LAK on r2SCAN+rVV10 geometries run on 2H-MoS2 (P63/mmc) with V on 4.17% of the Mo sites (7.7×10²⁰ cm⁻³), bulk layered crystal, periodic array of neutral dopants, at the undoped r2SCAN+rVV10 lattice, no spin-orbit coupling (remark: not checked against measurements) finished: E_VBM − EF (pristine host, rigid bands, equal hole concentration) = 0.386 eV, rigid-band density of states at the Fermi level of the undoped host at the same hole concentration = 3.3e+21 per eV per cm³
DFT (r2SCAN) run on amorphous phase of In-Ga-Zn-O with 1:2:1 cation stoichiometry, Ga atom (bonded to 4 O; 3.81 Å from the defect) at interstitial H (charge -1; as H on metal; nearest metals In at 1.8 Å, In at 2.6 Å, In at 3.2 Å, In at 3.4 Å and Ga at 3.4 Å) (remark: not checked against measurements; a learned potential made the glass; usually not the lowest form at this charge; without the cell's charged background, about 0.2 eV higher per unit of positive charge; with the core hole its sign may differ) finished: initial-state ΔBE(Ga 1s) vs. the Ga mean in the defect-free film = 0.23 eV, defect-induced initial-state shift in the Ga 1s binding energy of the same atom = -0.05 eV
r2SCAN+rVV10 run on adsorbed HF on bare Ir(111), adsorbed without dissociation, 0.98/nm² (remark: this method missed its lab check) finished: binding energy to the surface (negative if bound) = -0.23 eV
scalar-relativistic LDA run on an isolated pair of neutral Cr and Ge atoms, lowest electronic state found, head-on collision, by centre-of-mass energy (remark: not checked against measurements) finished: distance of closest approach at 1 eV = 1.710 Å, distance of closest approach at 3 eV = 1.623 Å, distance of closest approach at 10 eV = 1.452 Å, distance of closest approach at 30 eV = 1.246 Å, distance of closest approach at 100 eV = 0.993 Å, distance of closest approach at 300 eV = 0.760 Å
PBE0-D3(BJ)/SMD//B3LYP-D4 run on aqueous cleavage of the Si-F bond of Si(OSiH3)2(OH)-F (a cluster model of fluorinated SiO2) by OH⁻, 3 additional explicit water molecules, 1 M etchant, associative mechanism (remark: this method missed its lab check) finished: G_rel of the reactant complex (RC) at 25 °C, with the infinitely separated reactants set to zero = -28.6 kJ/mol, Gibbs energy change at 25 °C on going from the separated reactants to transition state 1 (Si-O formation accompanied by 2 H transfers) = 36.1 kJ/mol, Gibbs energy of the addition intermediate at 25 °C measured from the isolated reactants = -16.7 kJ/mol, Gibbs free energy of TS2 (Si–F bond cleavage) relative to the separated reactants at 25 °C = -4.4 kJ/mol, Gibbs free energy of the product complex relative to the separated reactants at 25 °C = -34.8 kJ/mol
transition-state theory on PBE0-D3(BJ) run on gas-phase reaction Ga(vinyl)Cl2 → GaHCl2 + C2H2 (remark: not checked against measurements) finished: log10 k∞ (s⁻¹) at 200 °C = -15.2, log10 k∞ (s⁻¹) at 300 °C = -10.2, log10 k∞ (s⁻¹) at 400 °C = -6.6
optB88-vdW//r2SCAN+rVV10 run on pristine TiN(100), reaction AlHMe2 → C2H6Al* + H* (by C-H scission, with the H going to the surface's N; AlHMe2 = hydridodimethylaluminium), lateral cell area: 1.16 nm² (remark: not checked against measurements) finished: energy of the adsorbed products relative to the separated reactants = -0.85 eV
CCSD(T)//ωB97X-D3(BJ) run on the gas-phase dissociative electron attachment e⁻ + BEtCl2 → BEtCl + Cl⁻ (remark: not checked against measurements) finished: thermochemical threshold at 0 K = 1.67 eV
DFT (r2SCAN) run on InGaZnO4 in the amorphous state, O atom (bonded to 3 Ga; 3.55 Å from the defect) at interstitial H (charge +1; as a hydroxyl; nearest metals Ga at 2.4 Å, Zn at 2.5 Å, In at 2.7 Å, Ga at 2.8 Å and In at 3.1 Å) (remark: such values missed their lab check; a learned potential made the glass) finished: C_Q(¹⁷O) = 5.81 MHz, ηQ = 0.03
rev-vdW-DF2 run on splitting of Al(CH3)2Cl* into Al(CH3)Cl* + CH3* on the mixed aluminum/rhodium-terminated RhAl(110) surface (remark: this method puts whole depositions too far uphill) finished: ΔE of reaction with adsorbates at infinite separation = -0.15 eV
r2SCAN on r2SCAN+rVV10 geometries run on Si3N4 in the amorphous state, one Kr atom, at the migration bottleneck of one model cell, inside a ring containing 5 Si and 5 N, centre 1.68 Å from the nearest atom of the guest-free glass, minimum guest–host distance 2.39 Å (Kr–Si) (remark: not checked against measurements; a learned potential made the glass; bonds of the glass change; a lower path may be missing) finished: gas permeation barrier, taken as the maximum insertion energy along the easiest path through the glass with respect to the free gas = 9.20 eV, diffusion energy barrier ΔE_diff (top of the easiest pathway through the glass, with the lowest-energy site as zero) = 7.12 eV
binary-encounter-Bethe (BEB) theory on Hartree-Fock orbitals with an ωB97M-V threshold run on gaseous BCl3(PMe3), name: trichloro(trimethylphosphine)boron (remark: not checked against measurements) finished: electron-impact ionisation rate coefficient for Maxwellian electrons at kT = 2 eV = 4.4e-16 m³/s, electron-impact ionisation rate coefficient for Maxwellian electrons at kT = 3 eV = 4e-15 m³/s, electron-impact ionisation rate coefficient for Maxwellian electrons at kT = 5 eV = 2.8e-14 m³/s, electron-impact ionisation rate coefficient for Maxwellian electrons at kT = 10 eV = 1.5e-13 m³/s